1. YRuSn2 (space group Cmcm), (001) surface, 11.0 Å film: DFT-r2SCAN workfunction 4.11 eV
2. PdPtGe (space group I-4m2): DFT-PBEsol density of states N(E) averaged over approximately EF ± 0.4 eV 0.299 states/eV per atom